* BaTeSe (Fmmm): PBEsol formation energy -1.2 eV/atom
* MnP4 (I4/mmm), started as I4/mmm: PET-OMat-S (machine-learned potential) (remark: not the ground state) formation energy 0.2 eV/atom
* Ti2CSi (Pmmn): PBE formation energy -0.6 eV/atom
* Cr2Co2O7 (Fdd2): PBE+U formation energy -1.6 eV/atom
* AuInS (Cmme): BLYP (remark: doubtful: it includes the strain energy of another functional's geometry) formation energy -0.2 eV/atom
* Nb3HfO8 (Pmmm): PBEsol formation energy -2.9 eV/atom
* Ru3PtSiGe3 (Pm): PBE formation energy -0.4 eV/atom
* NiCoRuSi6 (I4mm): PBE formation energy -0.4 eV/atom
* Ga2In2Se3Te (P3m1): LDA (remark: doubtful: it includes the strain energy of another functional's geometry) formation energy -0.4 eV/atom
* PdCu2H2 (I4/mmm): LDA (remark: doubtful: it includes the strain energy of another functional's geometry) formation energy 0.0 eV/atom
* Mo2WNbSi8 (I-4m2): PBEsol formation energy -0.6 eV/atom
* Co2Ti2GeSi (Pmn21): revTPSS (remark: doubtful: it includes the strain energy of another functional's geometry) formation energy -0.8 eV/atom
* ZnTiPt2 (Fm-3m): r2SCAN+SOC formation energy -0.8 eV/atom
* Ti4CN3 (Cmmm): revTPSS (remark: doubtful: it includes the strain energy of another functional's geometry) formation energy -1.6 eV/atom
* ordered PtGe0.5Si0.5 (Pmn21): PBEsol formation energy -0.6 eV/atom
* Ru4NbTaTi2 (P4/mmm): PET-OMat-S (machine-learned potential) formation energy -0.5 eV/atom